We ran HSE06 hybrid DFT on the (110) face of half-Heusler ZrPdGe (space group F-43m) (d_slab = 8.6 Å) and found that its ionization energy is 4.0 eV.